DFT results

[DFT-r2SCAN] Ca2GeO4 [Pnma], (100) surface, against: SiC: semilocal ionization energy = 4.88 eV, electron affinity χ from a semilocal functional = 0.55 eV
[HSE06+D3] Zn5SeS4 [I-4m2]: computed energy band gap = 3.14 eV
[DFT-r2SCAN] Ba3CoN3 [P63/m]: computed energy band gap = 0.00 eV
[BEEF-vdW against the same mixture relaxed again] monoclinic Sc2RuSi2 [C2/m, No. 12], compare: mixture: formation energy from competing phases (BEEF-vdW) = 17 meV atom⁻¹
[DFT-r2SCAN] tetragonal MnGaAl2 [P4_2/mnm, No. 136], neutral vacancy on the manganese sublattice (VMn), Mn-rich: formation energy E_f = 2.16 eV
[r²SCAN+rVV10] orthorhombic LaRuGa2 [Cmcm, No. 63]: bulk elastic modulus = 93 GPa
[r²SCAN+rVV10] L12 TiAl3 [Pm-3m], (111) surface: surface formation energy = 1.24 J/m²
[DFT-r2SCAN] cubic TlCu3S3 [Pm-3n, No. 223], (110) facet: work function Φ = 4.80 eV
[DFT-r2SCAN] PbMo6S8 Chevrel phase: formation energy from the elements = -0.80 eV atom⁻¹
[DFT-r2SCAN] epsilon-Bi2O3: net magnetic moment μ = 0.00 μB/atom
[DFT-r2SCAN] monoclinic IrMoO6 [P2_1/c, No. 14]: mean atomic volume = 12.7 Å³ per atom
[DFT-PBEsol] orthorhombic Ir2Si [Pnma, No. 62]: mean atomic volume = 13.3 Å³ per atom
[r²SCAN+rVV10] C14 YOs2 [P6_3/mmc, No. 194], (10-10) facet: surface formation energy = 2.54 J/m²
[r²SCAN+rVV10, from the elastic constants] cubic In8BiAs7 [F-43m, No. 216]: vL (polycrystal) = 3.93 km s⁻¹, polycrystalline shear wave velocity vs = 2.11 km s⁻¹, θD from the elastic constants Cij = 225 K
[r²SCAN+rVV10] Sc4Ge3 [I-43d]: Wulff shape elongation = 1, equilibrium morphology flatness = 1, weighted surface energy of the Wulff shape = 1.64 J/m², energy of formation of a 5 nm nanocrystal = -0.699 eV atom⁻¹, sphericity (Wulff construction) = 0.98, contribution of {100} to the surface area of the equilibrium crystal shape (ECS) = 15.8 %
[DFT-r2SCAN] monoclinic Gd2WO6 [C2/c, No. 15] (remark: the magnetic order is undecided): net magnetic moment μ = 0.00 μB/atom
[DFT-r2SCAN] AgBO2 [Cc], (010) surface: surface formation energy = 0.59 J/m²
[the study of a defect (r²SCAN, against HSE06's band edges)] orthorhombic Zr3O3N2 [Cmcm, No. 63], titanium substituting for zirconium (TiZr): defect formation energy (DFE) with EF at the center of the band gap, under defect-favoring growth conditions = 1.13 eV
[DFT-r2SCAN] TaZn2Al [P4/mmm], (001) surface: surface formation energy = 2.05 J/m²
[a calculation of effective masses (r²SCAN on HSE06's structure, without spin-orbit coupling)] CaB4O7 [Pmn21]: magnitude of the exchange splitting of the conduction band edge = 0.00 eV, energy separation to the next conduction band at the CBM = 0.49 eV, smallest separation ΔE_min to the next band for near-edge hole states = 0.00 eV, hole effective mass in the lightest direction = 2.22 mₑ, effective hole mass mh* along the direction of largest mass = 9.76 mₑ, splitting between the spin-up and spin-down valence band maxima = 0.00 eV
[r²SCAN+rVV10] ScPtIn [P-62m]: density = 10.25 g cm⁻³, E_compound − E_competing phases = -37 meV atom⁻¹, E_coh = 5.35 eV atom⁻¹, density of states at the Fermi level = 0.74 per eV per atom
[DFT-r2SCAN] rhombohedral Sc2MgN [R-3m, No. 166], (0001) facet: surface formation energy = 1.11 J/m²
[DFT-HSE06] AlPO4 [I-4]: computed minimum direct band gap = 7.81 eV
[DFT-r2SCAN] Sc4Sn2C [I4/mmm]: density = 4.81 g cm⁻³, E_compound − E_competing phases = -15 meV atom⁻¹, E_coh = 5.18 eV atom⁻¹, density of states at the Fermi level = 0.07 per eV per atom
[DFT-r2SCAN] tetragonal Fe7Al [I4/mmm, No. 139]: modulus of elasticity in shear = 68 GPa, Young's modulus = 180 GPa
[r²SCAN+rVV10] rhombohedral LiHf4Se8 [R-3m, No. 166]: Wulff shape elongation = 1, equilibrium morphology flatness = 2.86, proportion of the equilibrium particle surface occupied by the dominant facet type = 47 %, weighted surface energy of the Wulff shape = 0.44 J/m², energy of formation of a 5 nm nanocrystal = -1.433 eV atom⁻¹, sphericity (Wulff construction) = 0.77
[DFT-HSE06] NaSbF4 [P21/c]: computed minimum direct band gap = 5.72 eV
[r²SCAN+rVV10] monoclinic BiSnSe2Br [C2/m, No. 12]: mean atomic volume = 30.0 Å³ per atom
[DFT-r2SCAN] CuAu-I In0.5Al0.5As: computed minimum direct band gap = 1.20 eV
[r²SCAN+rVV10] rhombohedral Y2PtZn16 [R3m, No. 160]: computed energy band gap = 0.00 eV
[DFT-r2SCAN] orthorhombic FeZn2 [Cmcm, No. 63]: net magnetic moment μ = 0.85 μB/atom
[DFT-PBEsol] monoclinic Zr6Ga2C [P2_1/c, No. 14]: formation energy from the elements = -0.48 eV atom⁻¹